Simulation summary

## Ca2CdTe3 in No. 71
r²SCAN results
E_f: -1.38 eV per atom

## Fe2NbSi in No. 225
PBEsol results
E_f: -0.47 eV per atom

## AuCoCu4Sn6 in No. 164
LDA results
remark: doubtful: it includes the strain energy of another functional's geometry
E_f: -0.10 eV per atom

## Te2Ti in No. 186
MACE-MPA-0 (machine-learned potential) results
remark: doubtful: it includes the strain energy of another functional's geometry
E_f: -0.72 eV per atom
lab value: Te2Ti (P-3m1): formation enthalpy = -50.9 kcal/mol, or -0.736 eV/atom

## FeMn in Pmma
RPA@PBEsol results
remark: doubtful: it includes the strain energy of another functional's geometry
E_f: 0.10 eV per atom

## HfO4Zr in No. 47
SevenNet-0 (machine-learned potential) results
E_f: -3.45 eV per atom

## Al3PdSr in No. 107
AM05 results
E_f: -0.51 eV per atom

## Ge2TiSiO8 in Pmmm
PBEsol results
E_f: -2.30 eV per atom